DFT results

Crystal & Space group & Functional & Young's modulus E [GPa] \\
\hline
Mn3Fe3Co2Ni4 & P4/mmm & r2SCAN & 214 \\